Q: What does GGA-PBEsol give for Sr-substituted SrZrO3 perovskite (1 Sr replacing Zr, 1 O vacancy, 8-f.u. cell) (lowest-energy config. found, stress = 0, SG P1, pseudocubic a ≤ b ≤ c, single domain, 0 K, const. strain) (remark: the same calculation in r2SCAN+rVV10 missed its lab check; the cell is polar, so this may be a frozen ferroelectric's response)?
A: The isotropic average of the static dielectric tensor is 34.3, the static κ along the a axis is 32.5, the zero-frequency dielectric constant for E ∥ b is 36.9 and the static k value in the c direction is 33.6.

Task: estimate the r2SCAN on HSE06 geometries result for the K–B complex (K_i–B_Si) in low quartz (silicon(IV) oxide) (charge +1, spin 1/2, about C1 symmetry, nucleus: O with 2 Si at 1.59 to 1.62 Å, 2.6 Å from the atom with the most spin).
Answer: oxygen-17 quadrupole coupling constant (QCC) -4.54 MHz and site spin magnetisation (Voronoi-cell integration) 0.026 electrons

Q: What does RPBE ΔSCF on r2SCAN+rVV10 geometries give for a C atom (in C9H9O3Ru; bonded to 3 C and Ru; one of 2 alike) of the adsorbed product of the step Ru(dmbd)(CO)3 → C9H9O3Ru* + H* (Ru(dmbd)(CO)3 dissociates at a C-H bond of one of the diene's methyls; dmbd = 2,3-dimethylbutadiene) on Pt(111) surface with a 1/4 ML (2×2) oxygen overlayer in fcc hollow sites (coverage = 0.94/nm2) (remark: its lab check passed, but had no case like this; the program warned about the relaxation's electronic state; the product may have lower forms)?
A: The EB(C 1s) (EF = 0, calibrated to one experimental line) is 284.06 eV.

Q: What does RPBE//rev-vdW-DF2 give for the reaction W(cyclo[CCHCHCHCHCH])* → W* + cyclo[CCHCHCHCHCH]* on Si-terminated tetragonal WSi2(112) precovered with 14.5 Si per nm² (1.24 nm² cell) (remark: this method puts whole depositions too far uphill; the surface itself rearranges; the layer rearranges into a higher form than its reference, and a lower one may exist; an adsorbed state may be short-lived; the layer rearranges into a lower form than its reference; the search may have missed a lower arrangement of the layer)?
A: The energy of reaction with all species adsorbed separately is -0.63 eV.

Q: What does DD-PBE0 on HSE06 geometries give for a Tc atom occupying a Ga lattice site in wurtzite gallium(III) nitride in #186 (charge +1, spin 1/2, about Cs symmetry, nucleus: Ga with 4 N at 1.92 to 2.01 Å, 3.12 Å from the atom with the most spin) (remark: the isotropic part lacks core polarization)?
A: The isotropic hf interaction constant a of ⁶⁹Ga is 86.8 MHz and the anisotropic part (A∥ − a_iso)/2 of the ⁶⁹Ga hyperfine interaction is 6.55 MHz.

Q: What does r2SCAN ΔSCF on r2SCAN+rVV10 geometries give for a C atom (bonded to N and 3 C; one of 2 alike) of intact adsorbed W(NtBu)2(NMe2)2 on adsorbate-free Cu (111) facet (coverage = 0.67/nm2) (remark: its lab check passed, but had no case like this)?
A: The EB(C 1s) (EF = 0, calibrated to one experimental line) is 286.25 eV.

Q: What does r²SCAN give for interstitial H near the interface of amorphous La2O3 on amorphous SiO2 (5.5 Å into the amorphous La2O3 from interface 1, bonded to 1 La + 1 O at charge +2, bonded to 4 La at charge -1) (remark: one site in one model; includes a wider rearrangement of the stack; not converged with the cell's size; its depth differs with its charge; the same calculation in HSE06 missed its lab check)?
A: The trap energy ET − EV for the +1/-1 transition, with respect to the a-La2O3 valence band is 2.54 eV.

Q: What does r2SCAN on HSE06 geometries give for the Sn–Nb complex (Sn_Hf–Nb_Hf) in monoclinic hafnium dioxide (charge -2, spin 1/2, about C1 symmetry, nucleus: O with 3 Hf at 2.07 to 2.32 Å and 1 Nb at 2.27 Å, 2.27 Å from the atom with the most spin) (remark: the sign means little, as η is near 1)?
A: The oxygen-17 quadrupole coupling constant (QCC) is -1.24 MHz.

Q: What does ωB97M-V/SMD//B3LYP-D4 give for the fourth intermediate in the aqueous cleavage of the Si-O bond of SiF3-OAl(OH)3⁻ (a cluster model of a silicate of Al) by H3PO4 (3 further explicit waters, etchant at 1 mol/L, associative path; at this point: adduct)?
A: The WBI of the Si–O bond to the leaving group is 0.41, the partial charge on the central Si from IAO population analysis is 1.95 e and the IAO-derived partial atomic charge on the O being displaced is -0.86 e.

Task: estimate the transition-state theory on HSE06//r2SCAN+rVV10 with r2SCAN+rVV10's prefactor result for a single Na adatom on bare AlN(10-10) (remark: the same calculation in r2SCAN+rVV10 missed its lab check on barriers).
Answer: per-path rate constant for hopping in the direction with the second-lowest barrier at 25 °C 14 s⁻¹, per-path rate constant for hopping in the direction with the second-lowest barrier at 100 °C 3800 s⁻¹, per-path rate constant for hopping in the direction with the second-lowest barrier at 250 °C 2.2e+06 s⁻¹ and per-path rate constant for hopping in the direction with the second-lowest barrier at 400 °C 7.6e+07 s⁻¹

Q: What does LC-ωPBE-D3(BJ)/SMD//B3LYP-D4 give for hydrolytic cleavage of the indium–arsenic bond of the InAs model compound InCl2(H2O)-AsH2 by H3O⁺ in aqueous acid (microsolvated by 3 additional H2O, c(etchant) = 1 mol/L, bond hydrolysis) (remark: this method missed its lab check; the metal has fewer neighbors than in many solids, so may react far more easily than its film; the metal may hold too few waters; ωB97M-V's barriers on metals are below measured ones)?
A: The log10 of the reaction rate per bond in 1/s from the Eyring equation at 25 °C with 1 M etchant is 2.9.

Task: estimate the CCSD(T)//ωB97X-D3(BJ) result for In(C2H5)2Cl + Zn(C2H5)2 → In(C2H5)3 + Zn(C2H5)Cl (gas-phase ligand exchange) (remark: not checked against measurements).
Answer: ΔHr(T = 298 K) 5.1 kJ mol⁻¹

Q: What does rev-vdW-DF2//r2SCAN+rVV10 give for the etch step (*N)2SiF2 + HF(g) + H2O(g) → (*N)SiF3 + *NH + H2O(g) (HF breaking the Si-N back bond, with H2O as the proton's relay; once the site has reacted with 1 HF) on β-Si3N4(10-10) with NH2 and NH coverages of 4.5 and 4.5 nm⁻² (simulation cell of 1.32 nm²) (remark: r2SCAN+rVV10 missed its lab check on barriers; a lower path may exist)?
A: The activation energy from the adsorbed state is 2.06 eV, the TS energy relative to isolated reactants is 0.62 eV and the Ea,rev (from adsorbed products) is 2.16 eV.

Q: What does HSE06 give for V_Ga near the Al2SiO5/GaN(0001) interface (depth 1.5 Å in GaN, interface 2 = N-polar (000-1) GaN meeting Al2SiO5, 4 N nearest neighbours) (remark: one site in one model; the defect moves or rebonds away from this site)?
A: The net spin magnetic moment in charge state +3 is 0.00 μB and the shortest N-N distance across the vacancy in charge state +3 is 1.26 Å.

Q: What does ωB97M-V//ωB97X-D3(BJ) give for gaseous SbCl2(NiPr2) (name: dichloro(diisopropylamido)antimony) (remark: the ion is at best metastable)?
A: The energy of the relaxed cation relative to the cation at the neutral geometry is -0.51 eV.

Q: What does r²SCAN give for an O atom (bonded to 3 Ga; 3.82 Å from the defect) at an O vacancy (charge +2; the missing O was bonded to 3 Ga; nearest metals Ga at 2.4 Å, Ga at 2.7 Å, Ga at 2.8 Å, Ga at 3.0 Å and Ga at 3.0 Å) in amorphous Ga2O3 (remark: not checked against measurements; a learned potential made the glass; without the cell's charged background, about 0.2 eV higher per unit of positive charge; with the core hole its sign may differ)?
A: The O 1s binding energy shift without final-state effects, relative to the O average in the defect-free film is 0.89 eV and the initial-state O 1s core-level binding energy shift relative to the same atom in the defect-free structure is 0.13 eV.

Q: What does r²SCAN give for an O atom (bonded to 2 In and 1 Zn; 2.98 Å from the defect) at an O vacancy with one H 3.5 Å away (charge -1; as H on metal; the missing O was bonded to 1 In and 3 Zn; the metals nearest to the vacant site are In at 1.6 Å, In at 1.8 Å, Zn at 2.0 Å, Zn at 3.6 Å and In at 3.9 Å) in amorphous phase of InGaZnO4 (270 K/ps quench) (remark: not checked against measurements; a learned potential made the glass; metals trap two of the electrons, and in HSE06 such forms are almost never as stable as charge +1; includes a lasting rearrangement of the glass; without the cell's charged background, about 0.2 eV higher per unit of positive charge; with the core hole its sign may differ)?
A: The O 1s binding energy shift without final-state effects, relative to the O average in the defect-free film is -0.35 eV and the initial-state O 1s core-level binding energy shift relative to the same atom in the defect-free structure is -0.02 eV.

Q: What does LAK on r2SCAN geometries give for an O atom (bonded to 2 Ga and 1 Zn; 2.85 Å from the defect) at an O vacancy with one H 4.0 Å away (charge -1; as H on metal; the missing O was bonded to 1 Ga and 2 Zn; the metals nearest to the vacant site are Zn at 1.4 Å, Zn at 1.7 Å, Ga at 2.1 Å, Ga at 3.1 Å and Zn at 3.2 Å) in amorphous Ga-Zn mixed oxide with a molar Ga-to-Zn ratio of 1:2 (remark: such values missed their lab check; a learned potential made the glass; metals trap two of the electrons, and in HSE06 such forms are almost never as stable as charge +1)?
A: The ¹⁷O quadrupolar coupling constant C_Q is 4.21 MHz.

Q: What does HSE06 at r2SCAN's lattice give for the H–Al complex (H_i–Al_Zn) in zinc-blende ZnTe (charge 0, C3v symmetry, local vibrational mode: the highest of 3, mainly a stretch of Al-H)?
A: The harmonic frequency calculated in the 64-atom host supercell with one k-point is 1757 cm^-1.

Q: What does HSE06 give for K interstitial close to the Si(001)/Si4O5N2 interface (0.3 Å into the Si from interface 2, bonded to 1 H + 2 N + 6 O at charge +1, bonded to 1 H + 2 N + 2 O + 2 Si at charge -1) (remark: one site in one model; one charge is only metastable; includes a wider rearrangement of the stack; its depth differs with its charge; this method missed its lab check)?
A: The trap energy ET − EV for the +1/-1 transition, with respect to the a-Si4O5N2 valence band is 4.35 eV and the EC − Et (+1/-1, a-Si4O5N2) is 1.65 eV.

Task: estimate the RPBE result for cubic AlAs (aluminium arsenide) in F-43m (under [210] uniaxial tensile stress) (remark: not checked against measurements).
Answer: nominal tensile strain at the stress maximum 26.4 %

Q: What does HSE06 give for interstitial O near the interface of SiO2 on the polar faces of GaN (0.8 Å into the amorphous SiO2 from interface 1, the Ga face, (0001), of GaN against SiO2, bonded to 2 Ga + 1 Si at charge +1, bonded to 1 Ga + 1 Si at charge -2) (remark: one site in one model; the defect moves or rebonds away from this site)?
A: The net spin magnetic moment in charge state 0 is 0.00 μB, the O–Si bond length, the shortest bond of the O atom, in charge state 0 is 1.679 Å and the intrinsic atomic orbital (IAO) partial charge of O in charge state 0 is -0.80 e.

Task: estimate the transition-state theory on HSE06-D3(BJ)//r2SCAN+rVV10 result for the reaction BCl* → B* + Cl* (decomposition of an adsorbed fragment; the group's Cl moves to a surface Ge atom that is bonded to its site) bridging neighbouring atoms of two dimers in one row (Ge and Ge) on otherwise clean Ge(001)-2×1 (2.56 nm² cell) (remark: r2SCAN+rVV10 missed its lab check on barriers; the reference surface relaxed to a lower form; the surface rearranged as it relaxed).
Answer: log10 of the rate coefficient for crossing the barrier, in s⁻¹, at 300 °C -1.2, log10 of the rate coefficient for crossing the barrier, in s⁻¹, at 400 °C 0.9 and log10 of the rate coefficient for crossing the barrier, in s⁻¹, at 500 °C 2.4

Task: estimate the rev-vdW-DF2//r2SCAN+rVV10 result for the etch step *OH + *OH → *O + H2O(g) (H2O forming from OH and a neighbouring OH; once the site has reacted with 2 HCl) on clean rutile SnO2(110) surface (simulation cell of 1.29 nm²) (remark: not checked against measurements; a better way to the gas may need less; sensitive to the slab's thickness).
Answer: E_des of the gaseous product 1.75 eV